Simulation summary

crystal	space group	functional	lattice constant a [Å]	lattice constant c [Å]
AgCo	P3m1, #156	DFT-r2SCAN	2.713	8.881